Computed values

Formula & Space group & Method & DOS at the Fermi level [per eV per atom] \\
\hline
Ba3Pt8Sn & R3m & r²SCAN & 0.50 \\